Calculations on a neutral Sn-on-S antisite defect in SnPtSSe₃ in P3m1 (24-atom supercell) with GGA-PBE yield a density of states within about 0.4 eV of the Fermi energy of 0.277 states/eV per atom.
With GGA-PBE, we obtain for ordered Hf₀.₂₅Zr₀.₇₅C in Cmmm a density of states within about 0.4 eV of the Fermi energy of 0.160 states/eV per atom.
Calculations on Hf₇TaC₅ in Cm with GGA-PBE yield a density of states within about 0.4 eV of the Fermi energy of 0.361 states/eV per atom.
Calculations on B replacing C (site 3 of 3) in ordered Hf₀.₈Ti₀.₂C in R-3m (dopant: B, 20%) with LDA yield a density of states within about 0.4 eV of the Fermi energy of 0.191 states/eV per atom.
Calculations on a neutral Nb-on-Ti antisite defect in TiNbRu₄Al₂ in R-3m (32-atom supercell) with GGA-PBEsol (remark: doubtful) yield a density of states within about 0.4 eV of the Fermi energy of 0.373 states/eV per atom.
With vdW-DF-cx, we obtain for FeCoNi2B2 in Fmm2 a density of states within about 0.4 eV of the Fermi energy of 0.891 states/eV per atom, a spin polarisation of the electronic states near the Fermi level of -32.13 % and a maximum local spin moment of 2.044 μ_B.
Calculations on Zr₂SnMoTe₈ in P2/m with vdW-DF (remark: not the ground state) yield a density of states within about 0.4 eV of the Fermi energy of 0.537 states/eV per atom, a spin polarisation of the electronic states near the Fermi level of 14.90 % and a maximum local spin moment of 0.767 μ_B.
Calculations on Hf substituting for Ti (next to 3 S and 3 Se) in Ti3SeS2 in Cm (1 in 18) with GFN1-xTB (tight binding) yield a density of states within about 0.4 eV of the Fermi energy of 2.389 states/eV per atom.
Calculations on Ga replacing Si (site 4 of 6) in IrPdSi₂ in Pmm2 (dopant: Ga, 8.33%) with optB88-vdW yield a density of states within about 0.4 eV of the Fermi energy of 0.311 states/eV per atom.
Calculations on Br replacing Te in WVS₂Te₂ in P-6m2 (1 out of 8) with LDA yield a density of states within about 0.4 eV of the Fermi energy of 0.389 states/eV per atom, a total spin moment m_s of the cell of 0.003 μ_B and a maximum local spin moment of 0.001 μ_B.
With LDA, we obtain for TaMoS₄ in Pmmn (remark: doubtful) a density of states within about 0.4 eV of the Fermi energy of 0.423 states/eV per atom.
Calculations on the neutral Si vacancy in trigonal barium disilicide (54-atom supercell) with r²SCAN yield a density of states within about 0.4 eV of the Fermi energy of 0.320 states/eV per atom.
With GGA-PBE, we obtain for Fe2P-type Pt₂Ge a density of states within about 0.4 eV of the Fermi energy of 0.212 states/eV per atom.
Calculations on the neutral Sb vacancy (next to 3 Al and 1 Ga) in Ga₂AlPSb₂ in P3m1 (24-atom supercell) with GGA-PBE yield a density of states within about 0.4 eV of the Fermi energy of 0.179 states/eV per atom.
With GGA-PBE, we obtain for Nb replacing Ta in TaWS₄ in P-6m2 (doped at 1 in 4, biaxially strained by +1% in the (0001) plane) a density of states within about 0.4 eV of the Fermi energy of 0.332 states/eV per atom.
Calculations on Sc replacing Ta (next to 8 Ta) in ordered Ta₀.₈₇₅Nb₀.₁₂₅ in Im-3m (1 out of 28) with GGA-PBE yield a density of states within about 0.4 eV of the Fermi energy of 1.339 states/eV per atom.